Calculated properties

We ran RPBE ΔSCF on r²SCAN+rVV10 geometries on a C atom (bonded to 2 H and 2 C) of gaseous (3-dimethylaminopropyl)dimethylindium (InMe2(dmp)) (isolated molecule) (remark: its lab check passed, but lacked some of these elements) and found that its core-level C 1s binding energy (from the vacuum level, calibrated to one measured line) is 290.31 eV and its core-level C 1s binding-energy shift (relative to C bonded to 4 H in gaseous CH4) is -0.53 eV.
We ran LAK + Boltzmann transport with a constant mean free path on Zr₅Sb₃As (space group #193) (after r2SCAN structural relaxation) (remark: the same calculation in r2SCAN missed its lab check) and found that its apparent carrier density from the size of the mean Hall coefficient at 295 K is 2.25 ×10²² cm⁻³ and its Hall mobility at 295 K per nm of mean free path is 1.54 cm²/(V s).
When an In atom (bonded to 5 O at 2.04 to 2.25 Å) in amorphous In-Ga oxide (In:Ga = 1:1) (defect-free, quenched sample 4) is calculated with r²SCAN with semicore states (remark: such values missed their lab check, which had only other elements; a learned potential made the glass), the quadrupole coupling C_Q of ¹¹⁵In is -359 MHz.
We ran rev-vdW-DF2 on Zr(NMe2)4 adsorbed on bare C54-TiSi2(001) (intact molecule, surface coverage 0.64 nm^-2) (remark: not checked against measurements; the thin slab distorts; the surface is metastable, as it has a lower form; a bond of the surface opens) and found that its adsorption energy (negative if bound) is -3.31 eV.
We ran HSE06 on the O vacancy in ferroelectric orthorhombic HfO₂ (charge +1, spin 1/2, on the O site with 3 Hf at a mean 2.10 Å, about C1 symmetry, nucleus: Hf with 6 O at 2.03 to 2.18 Å, 3.9 Å from the atom with the most spin) (remark: the electron may be partly the host's own) and found that its net spin on the atom (in its Voronoi cell) is 0.183 electrons, its net s spin on the atom (in its PAW sphere) is 0.003 electrons, its net p spin on the atom (in its PAW sphere) is 0.005 electrons and its net d spin on the atom (in its PAW sphere) is 0.070 electrons.
We ran r²SCAN on HSE06 geometries on the Si vacancy in 3C-SiC (3C polytype, charge -1, spin 3/2, about Td symmetry, nucleus: Si with 4 C at 1.88 to 1.89 Å, 4.73 Å from the atom with the most spin, mean of 12 alike) and found that its net spin on the atom (in its Voronoi cell) is -0.001 electrons.
When a substitutional Si impurity in Ru (space group #194) is calculated with r²SCAN, the relaxation volume (216-site supercell) is -1.0 Å³, the distance from the defect atom to the nearest Ru atom is 2.64 Å and the Bader charge of the Si defect atom is 0.34 e.
We ran HSE06 on the Zr vacancy in ZrSiO₄ (space group #141) (charge +1, spin 1/2, about C1 symmetry, nucleus: Zr with 8 O at 2.09 to 2.30 Å, 4.21 Å from the atom with the most spin) (remark: the state is in doubt; the isotropic part is numerically unsure by about 3 MHz; the isotropic part lacks core polarization) and found that its isotropic ⁹¹Zr hyperfine coupling a is 0.84 MHz.
We ran transition-state theory on rev-vdW-DF2//r²SCAN+rVV10 on the reaction Ru(EtCp)(NC4H4) → C11H12NRu* + H* (by C-H scission; Ru(EtCp)(NC4H4) = (ethylcyclopentadienyl)(pyrrolyl)ruthenium) on bare Mo(110) (1.12 nm² cell, gas at 10 Pa) (remark: this method missed its lab check on sticking probabilities; the adsorbed molecule has a nearly broken bond; with estimated vibrations) and found that its Arrhenius activation energy of the reaction from the adsorbed state (250 °C) is 0.47 eV and its log10 of the rate constant of the reaction from the adsorbed state in s⁻¹ (250 °C) is 7.9.
When an isolated pair of neutral Si and S atoms (lowest electronic state found, relative to the separate atoms) is calculated with scalar-relativistic MP2 (remark: not checked against measurements), the interaction energy (1.6 Å apart) is -3.522 eV.
When the reaction [Ru(C₂H₇O₇P₂)(H₂O)₅]²⁺ ⇌ [Ru(C₂H₆O₇P₂)(H₂O)₄]⁺ + H₂O + H⁺ in aqueous solution (ligand, in any protonation state: 1-hydroxyethane-1,1-diphosphonate) is calculated with ωB97M-V/C-PCM//B3LYP-D4 with no outer waters and a literature proton hydration energy (remark: the same calculation in ωB97M-V/SMD missed its lab check), the pKa at 25 °C is -12.3.
When the complex between the products Co(CH₃O)(CO)₃ and CH₃CHCH₂ of the gas-phase Co(CH₂CHCH₂)(CO)₃ + CH₃OH protolysis (singlet state) is calculated with ωB97X-D3(BJ), the Co-C distance (bond that the reaction breaks) is 2.12 Å, the Co-C Mayer bond order (bond that the reaction breaks) is 1.09, the H-O distance (bond that the reaction breaks) is 4.36 Å, the H-O Mayer bond order (bond that the reaction breaks) is 0.00, the Co-O distance (bond that the reaction forms) is 1.90 Å and the Co-O Mayer bond order (bond that the reaction forms) is 0.78.